Simulation summary

At the HSE06+rVV10 on r²SCAN+rVV10 geometries level, one antimony atom on free-standing monolayer 1H-WSe₂ with a vacancy of one tungsten and three of its selenium neighbours (cut from the upper face) (remark: the same calculation in r2SCAN+rVV10 missed its lab check) shows a binding energy (at its deepest site, against the free atom, positive if bound) of 3.18 eV, an energy relative to the free atom (at the transition state for passing through) of -1.91 eV, an energy relative to an adatom on the pristine sheet (at its deepest site) of -2.87 eV and an energy relative to an adatom on the pristine sheet (at the transition state for passing through) of -1.61 eV.

At the r²SCAN with HSE06 band edges level, Al-site Ni (NiAl) in Al3 N4 Y1 (Cm) (ordered alloy, Wyckoff position 2a, neighbors: 4 N, mean distance 1.96 Å, optimal growth conditions for incorporation on this site, element-referenced chemical potentials Ni: 0 eV, Al: -2.23 eV) (remark: not converged with the cell's size; the host itself is unstable; the chemical potentials are unsure; not checked against measurements) shows a formation energy with Fermi level at valence band top (charge +2) of 1.35 eV.

According to r²SCAN-D4/SMD//B3LYP-D4, the aqueous cleavage of the Si-N bond of Si(NH2)2F-NHSiH3 (a cluster model of silicon nitride) by acetic acid (3 added explicit waters, c(etchant) = 1 mol/L, along the associative path) (remark: this method missed its lab check) has a Gibbs energy of the fourth transition state relative to the separated reactants (Si-O forms, 25 °C) of -20.1 kJ/mol, a Gibbs energy of the fourth intermediate relative to the separated reactants (adduct, 25 °C) of -49.4 kJ/mol, a Gibbs energy of the fifth intermediate relative to the separated reactants (adduct, 25 °C) of -18.9 kJ/mol, a Gibbs energy of the sixth transition state relative to the separated reactants (H transfer, 25 °C) of -18.1 kJ/mol, a Gibbs energy of the sixth intermediate relative to the separated reactants (adduct, 25 °C) of -17.6 kJ/mol and a Gibbs energy of the seventh transition state relative to the separated reactants (Si-N breaks, 25 °C) of -1.8 kJ/mol.

At the r²SCAN+rVV10 level, lutetium and niobium co-doped HfO₂, antipolar orthorhombic phase (Pbca), at 12.5% and 12.5% of cation sites, respectively (zero pressure, one Hf₂₄Lu₄Nb₄O₆₄ SQS) shows an effective coordination number of O of 3.4 and a mean bond length of O of 2.126 Å.

According to HSE06 at r²SCAN's lattice, an interstitial H atom (Hᵢ) in wurtzite gallium nitride (P6₃mc) (C3v-symmetric defect, net charge -1) has a mean distance from H to 3 Ga neighbours (for the defect's H) of 1.834 Å.

At the DD-RSH-CAM level, an interstitial Ta atom (Taᵢ) in Al7 In1 N8 (Cm) (alloy with ordered site occupancies) (remark: a lower state may be missing; spin-orbit coupling matters here, and is left out; less sure for a partly filled d or f shell; this method missed its lab check) shows a transition level above valence band (+4/+3) of 2.20 eV, a transition level below conduction band (+4/+3) of 3.03 eV, a transition level above valence band (+3/+2) of 3.14 eV, a transition level below conduction band (+3/+2) of 2.09 eV, a transition level above valence band (0/-1) of 5.08 eV and a transition level below conduction band (0/-1) of 0.15 eV.

According to ωB97X-D3(BJ), gaseous OsF4⁺ (quartet, cation of: osmium tetrafluoride) (remark: a ground state's spin is unsure) has a zero-point energy of 0.260 eV, a lowest harmonic wavenumber of 76 cm-1 and a highest harmonic wavenumber of 814 cm-1.

According to r²SCAN+rVV10, monoclinic (P21/c) ZrO2 with Be on 9.38% of the cation sites and compensating vacancies on 4.69% of the O sites (stress-free, one quasi-random Zr29Be3O61 cell) has a mean static permittivity (at fixed strain) of 18.1, a lowest principal static permittivity (at fixed strain) of 15.9, a middle principal static permittivity (at fixed strain) of 18.9 and a highest principal static permittivity (at fixed strain) of 19.6.

At the DD-RSH-CAM level, an interstitial As atom (Asᵢ) in HfZrO₄ (HZO) (P2₁) (alloy with ordered site occupancies) (remark: a lower state may be missing; the guest may have taken a host atom's site; this method missed its lab check) shows a lowest stable charge of -3 e.

According to r²SCAN on r²SCAN+rVV10 geometries, an O atom (bonded to C, and to Si of the surface) of intact adsorbed acetone on dried amorphous SiO₂ substrate with exposed, strained silicon sites and 1.4 × 10¹⁴ free OH groups per cm² (coverage 0.69 × 10¹⁴ cm⁻²) (remark: one small patch, and a learned potential made the glass; the surface is metastable, as it has a lower form; at best metastable, as a reacted form is lower) has a Bader charge of O (ground state) of -1.28 e.

At the detailed balance with unit sticking on rev-vdW-DF2 level, Al(C2H5)2Cl adsorbed on Al/Rh-terminated RhAl(110) (remark: this method missed its lab check on binding energies) shows a log10 of the desorption rate constant in s⁻¹ (200 °C) of 0.2, a log10 of the desorption rate constant in s⁻¹ (300 °C) of 3.4 and a log10 of the desorption rate constant in s⁻¹ (400 °C) of 5.6.

At the ωB97M-V//ωB97X-D3(BJ) level, the gas-phase dissociative electron attachment e⁻ + i-C3F7CN → CF3CF(CF2)CN + F⁻ (parent molecule: heptafluoroisobutyronitrile) (remark: not checked against measurements) shows a thermochemical threshold energy at 0 K of 1.98 eV.